Simulation summary

NbO(OH)2-NHNbO(OH)2 + HCl reaction in water (Nb–N cleavage, cluster model of an oxidized Nb nitride surface), explicit solvation by 3 extra waters, 1 molar etchant in preassociated form, bond from metal to entering group formed first by ωB97M-V/SMD//B3LYP-D4 (remark: this method missed its lab check; includes the metal's uptake of water; the metal may hold too few waters; forms with a further bridge, which can be much lower, were left out) → Gibbs free energy of association of the separated reactants into the reactant complex at 25 °C -93.8 kJ/mol, relative free energy of the pre-cleavage intermediate carrying a new non-aqua ligand on the metal (25 °C, sum of isolated reactants set to zero) -104.6 kJ/mol, free-energy change from the separated reactants to the second transition state (Nb–N bond scission accompanied by hydrogen transfer) at 25 °C -72.1 kJ/mol, relative Gibbs energy of the post-reaction complex (25 °C, separated reactants as zero) -144.2 kJ/mol